DFT results

CuScSnTe3 [C2/m] by r2SCAN+rVV10 → Sn 5p orbital occupancy per atom 1.9, Te 5s orbital occupancy per atom 1.8, normalized first moment of the occupied Te 5s projected density of states about the VBM -11.69 eV, Te 5p orbital occupancy per atom 4.6, normalized first moment of the occupied Te 5p projected density of states about the VBM -3.16 eV
Cu2GaTe2Se [Cc, No. 9] by r2SCAN+rVV10 → Fermi-level density of states 0.42 per eV per atom
AgInSn3 [C2/m, No. 12] by r²SCAN → mean Bader basin volume V_Bader of Ag 22.4 Å³, mean Bader basin volume V_Bader of In 26.1 Å³, mean Bader basin volume V_Bader of Sn 27.6 Å³
Rb4BiF [Cmcm] by r2SCAN+rVV10 → mean net atomic charge of Rb from Bader analysis 0.72 e, mean net atomic charge of Bi from Bader analysis -1.98 e, mean net atomic charge of F from Bader analysis -0.89 e
V2MnB2 [Immm] by r²SCAN → reflectance dip wavelength 530 nm, dip reflectance 49 %
K2SrPa2O7 [I4/mmm] by r2SCAN + spin-orbit coupling → r2SCAN band gap with spin-orbit coupling 3.07 eV
MnGe2O6 [P42/mnm, No. 136] by r2SCAN+U shifted to the HSE06 gap → long-wavelength limit of the optical refractive index n∞ 2.23, ε∞ 4.98, 589 nm refractive index 2.33, long-wavelength birefringence 0.142, Δn at 589 nm 0.148, direct optical absorption onset E_onset at 1 μm⁻¹ 3.43 eV
K2AgCuCl5 [Cmc21, No. 36] by r2SCAN+U+rVV10 → Cl 3p orbital occupancy per atom 5.6, occupied Cl 3p band center relative to the Fermi level -2.29 eV
Sc5GaSi2 [I4/mcm, No. 140] by r²SCAN → Sc-3d N(EF) per eV per Sc atom 0.74, Ga-4s N(EF) per eV per Ga atom 0.005, Ga-4p N(EF) per eV per Ga atom 0.14, Si-3p N(EF) per eV per Si atom 0.11
CrIr8 [I4/mmm, No. 139] by r²SCAN → Curie temperature TC 280 K, magnetic ordering temperature in the mean-field approximation 336 K, θCW 336 K, bandwidth of spin-wave excitations 128 meV
NbPd5As [P4/mmm, No. 123] by r²SCAN → volume-normalised absorption cross-section of a small spherical particle in water over 400–700 nm 11 μm²/μm³, volume-normalised absorption cross-section of a small spherical particle in water over 700–1350 nm 3.1 μm²/μm³
SrYPd2In4 [Amm2, No. 38] by r²SCAN → Fermi-level density of states 0.49 per eV per atom
KUI2Br8 [P-1] by r2SCAN+rVV10 → V/N 39.9 Å3/atom
phi-Mn3Al10 by r²SCAN → formation energy from the elements -0.21 eV per atom
ScZnAl [P63/mmc, No. 194] by r²SCAN → Sc local moment 0.12 Bohr magnetons
spinel zinc cobaltite by r2SCAN+U shifted to the HSE06 gap → long-wavelength limit of the optical refractive index n∞ 2.29, ε∞ 5.22, 589 nm refractive index 2.38, Abbe value 19, direct optical absorption onset E_onset at 1 μm⁻¹ 4.07 eV, theoretical offset of the absorption onset above the band gap 0.12 eV
NaAgSnCl6 [P-31c, No. 163] by r2SCAN+rVV10 → formation energy from the elements -1.31 eV per atom
La2Pd4InSb3 [P-4m2] by r²SCAN → mean net atomic charge of La from Bader analysis 1.61 e, mean net atomic charge of Pd from Bader analysis -0.75 e, mean net atomic charge of In from Bader analysis 0.33 e, mean net atomic charge of Sb from Bader analysis -0.17 e
rocksalt tin monoarsenide [Fm-3m, No. 225] by r²SCAN → mean net atomic charge of Sn from Bader analysis 0.74 e, mean net atomic charge of As from Bader analysis -0.74 e
ScCo2RhC [P4/mmm, No. 123] by r²SCAN → ε2^inter(0.5 eV) 36, ε2^inter(0.75 eV) 29, ε2^inter(1 eV) 26, ε2^inter(1.25 eV) 28, ε2^inter(1.5 eV) 27, ε2^inter(2 eV) 21
MnCu3 [Pm-3m, No. 221] by r²SCAN → mean net atomic charge of Mn from Bader analysis 0.69 e, mean net atomic charge of Cu from Bader analysis -0.23 e
GdDyZn2As2O2 [P4mm, No. 99] by r2SCAN shifted to the HSE06 gap → long-wavelength limit of the optical refractive index n∞ 3.03, ε∞ 9.16, 589 nm refractive index 3.43, long-wavelength birefringence 0.170, Δn at 589 nm 0.341, direct optical absorption onset E_onset at 1 μm⁻¹ 2.28 eV
Sc6RhO12 [R-3, No. 148] by r²SCAN → theoretical minimum direct band gap 0.72 eV
Ti6WAl5 [Cmmm, No. 65] by r²SCAN → ρλ along the worst axis 19.0 ×10⁻¹⁶ Ω m²